Simulation summary

clean W(110) surface, tricarbonyl(cycloheptatriene)molybdenum adsorbed on a full inhibitor layer of pyridine (bound by pyridine → C5H4N* + ½ H2; 4.7 per nm²), simulation cell cross-section 1.48 nm² by r2SCAN+rVV10 → shortest distance from the molecule's O to an inhibitor's H 2.53 Å, precursor Mo height above the top non-hydrogen atom of the undisturbed layer 3.6 Å, net molecular charge in the adsorbed state (Bader partitioning) -0.09 e
bare TiN(100), reaction [C2H6N]* + Ru(EtCp)(NC4H4) → EtCp* + [C2H6N]Ru(NC4H4) (Ru(EtCp)(NC4H4) = (ethylcyclopentadienyl)(pyrrolyl)ruthenium) at a full inhibitor layer of bis(dimethylamino)dimethylsilane (bound by SiMe2(NMe2)2 → SiC4H12N* + C2H6N*; 1.1 per nm²), 1.78 nm² cell, gas at 10 Pa by transition-state theory on r2SCAN+rVV10 (remark: not checked against measurements; from a constrained structure, not a true saddle; its electronic state is in doubt; with estimated vibrations) → log10 of the prefactor of the reaction from the adsorbed state in s⁻¹ at 250 °C 13.1, log10 of the first-order rate constant for reaction of the adsorbed species, in s⁻¹, at 250 °C -22.5
bare C54 TiSi₂(001) surface, H2O adsorbed on a full inhibitor layer of pyridine (bound by pyridine → C5H4N* + H*; 3.8 per nm²), simulation cell cross-section 1.57 nm² by transition-state theory on rev-vdW-DF2//r2SCAN+rVV10 (remark: r2SCAN+rVV10 missed its lab check on layers' densities and losses; the slab has a lower form) → log10 k_des (k_des in s⁻¹) for desorption of the intact molecule at 150 °C 12.7
α-cristobalite SiO2(101) with 4.9 OCH3 per nm², reaction OMe* + HfCl4 → Cl* + HfCl3(OMe), 1.63 nm² cell, gas at 10 Pa by transition-state theory on rev-vdW-DF2//r2SCAN+rVV10 (remark: this method missed its lab check on sticking probabilities) → Arrhenius activation energy for reaction from the adsorbed state (250 °C) 1.30 eV, log10 of the first-order rate constant for reaction of the adsorbed species, in s⁻¹, at 250 °C -1.2, common logarithm of the rate coefficient for the reverse process (per second) at 250 °C 8.5, log10 of the reaction probability per surface collision at 250 °C -12.1
amorphous HfO2 with 6.7 OH per nm², diethylzinc adsorbed on a full inhibitor layer of butanethiol (bound by BuSH + OH* → C4H9S* + H2O; 3.3 per nm²), less one molecule per cell,, 1.19 nm² cell by transition-state theory on HSE06-D3(BJ)//r2SCAN+rVV10 (remark: not checked against measurements; one patch of a glass that a learned potential made; with estimated vibrations) → Arrhenius activation energy E_a,des for desorption of the intact molecule, T = 250 °C 0.67 eV, log10 k_des (k_des in s⁻¹) for desorption of the intact molecule at 150 °C 9.0, log10 k_des (k_des in s⁻¹) for desorption of the intact molecule at 250 °C 10.6, log10 k_des (k_des in s⁻¹) for desorption of the intact molecule at 350 °C 11.6
bare Ru(0001), reaction Ru(EtCp)2 → C14H17Ru* + H* (by C-H scission; Ru(EtCp)2 = bis(ethylcyclopentadienyl)ruthenium) at a full inhibitor layer of benzoic acid (bound by PhCOOH → C7H5O2* + ½ H2; 1.9 per nm²), 1.57 nm² cell, gas at 10 Pa by transition-state theory on rev-vdW-DF2//r2SCAN+rVV10 (remark: not checked against measurements; assumes that the H is carried off; the inhibitors move aside, over an unknown barrier; with estimated vibrations) → log10(net TOF / s⁻¹) at 150 °C, without competing reactions -9.3, log10(net TOF / s⁻¹) at 250 °C, without competing reactions -7.8, log10(net TOF / s⁻¹) at 350 °C, without competing reactions -6.8
clean Mo(110) surface, reaction MoF6 → MoF4* + F* + F* at a full inhibitor layer of ethanol (bound by EtOH → C2H5O* + ½ H2; 5.9 per nm²), less one molecule per cell,, simulation cell cross-section 1.54 nm² by optB88-vdW//r2SCAN+rVV10 (remark: not checked against measurements; the inhibitors move aside, over an unknown barrier; the reference layer relaxed to a lower form) → apparent activation energy relative to the separated reactants -2.54 eV, E_a from the adsorbed state 0.89 eV, reaction energy with the products still adsorbed, referenced to the separated reactants -3.49 eV
clean Cu(110) surface, reaction Ru(tmm)(CO)3 → Ru(tmm)(CO)2* + CO* (Ru(tmm)(CO)3 = tricarbonyl(trimethylenemethane)ruthenium) at a full inhibitor layer of (dimethylamino)trimethylsilane (bound by SiMe3(NMe2) → SiC5H14N* + ½ H2; 1.9 per nm²), at a gas pressure of 10 Pa, in a 1.08 nm² simulation cell by transition-state theory on r2SCAN+rVV10 (remark: not checked against measurements; from a constrained structure, not a true saddle; with estimated vibrations) → log10 of the prefactor of the reaction from the adsorbed state in s⁻¹ at 250 °C 12.5
amorphous Si3N4 with 4.3 NH2 and 4.3 NH per nm², H2O adsorbed on a full inhibitor layer of butyltrihydroxysilane (bound by Si(nBu)(OH)3 + NH2* → SiC4H11O3* + NH3; 3.4 per nm²), 1.16 nm² cell by r2SCAN+rVV10 (remark: one patch of a glass that a learned potential made; the slab has a lower form) → closest approach of the molecule's O to any surface H atom 1.67 Å, closest approach of the molecule's H to any surface N atom 1.76 Å, maximum relative elongation of the molecule's O–H bonds on adsorption 4 %, net molecular charge in the adsorbed state (Bader partitioning) -0.02 e
copper native-oxide model Cu₂O(100) (5.6 bridging OH nm⁻²) with the O-MoOCl₃* formed by O-H* + MoOCl₄ → O-MoOCl₃* + HCl, reaction MoOCl3* + H2 → MoHCl3(OH)*, at a gas pressure of 10 Pa, in a 1.43 nm² simulation cell by transition-state theory on r2SCAN+rVV10 (remark: not checked against measurements; the precursor's own reaction is doubtful; the product can fall back, so it assumes a further step that takes 1 s; with estimated vibrations) → log10(net TOF / s⁻¹) at 150 °C, without competing reactions -20.2, log10(net TOF / s⁻¹) at 250 °C, without competing reactions -18.5, log10(net TOF / s⁻¹) at 350 °C, without competing reactions -17.5, log10(net TOF / s⁻¹) at 450 °C, without competing reactions -16.7